Calculated properties

Compound, Symmetry, Method, Result
BiCrI₆, "C2, no. 5", optB88-vdW+U, magnetic moment 0.38 μB/atom
IrRu₇, "Fm3̄m, no. 225", WC, density of states within about 0.2 eV of the Fermi level 1.011 states/eV per atom